First-principles data

Compound, System, Theory, Remark, Result
N2 adsorbed on Ru(10-15) already carrying 8.9 NH adsorbates per square nanometre, 1.35 nm² cell, RPBE//rev-vdW-DF2, the same calculation in rev-vdW-DF2 missed its lab check on clean surfaces, ΔE_ads (negative for stable adsorption) 0.62 eV; change in E_ads with respect to the pristine surface (positive = less strongly bound) 0.75 eV
AlH3(N(CH3)3) adsorbed on Rh(111) precovered with 11.9 Al per nm², 1.01 nm² cell, RPBE//rev-vdW-DF2, the same calculation in rev-vdW-DF2 missed its lab check on clean surfaces; the search may have missed a lower arrangement of the layer, ΔE_ads (negative for stable adsorption) -0.89 eV
CF4 adsorbed on germanium (100)-(2×1) terminated with one Cl per dimer atom, "coverage 0.78 per nm², intact", r2SCAN+rVV10, not checked against measurements, binding energy to the surface (negative if bound) -0.15 eV
"EtSH adsorbed on Si(111), with one F on each top Si atom", "coverage 0.87 per nm², intact", r2SCAN+rVV10, not checked against measurements; an idealized termination, binding energy to the surface (negative if bound) -0.33 eV
Mo(PhEt)2 adsorbed on Mo(111), PhEt: ethylbenzene, rev-vdW-DF2, "this method missed its lab check; an adsorbate's ring lies on the surface, and has nearly left its metal; some starts fell apart, so it may be short-lived", ΔE_ads (negative for stable adsorption) -2.61 eV
"SF6 adsorbed on NH2/NH3-terminated GaN(0001), 3 NH2 and 1 NH3 per 4 top Ga atoms", "coverage 0.95 per nm², intact", ωB97M-V//r2SCAN+rVV10, not checked against measurements; the slab has an unscreened polarization field, binding energy to the surface (negative if bound) -0.24 eV
InMe3 adsorbed on α-cristobalite SiO2(101) with 4.9 Si-H per nm², "coverage 0.61 per nm², intact", rev-vdW-DF2//r2SCAN+rVV10, not checked against measurements, binding energy to the surface (negative if bound) -0.45 eV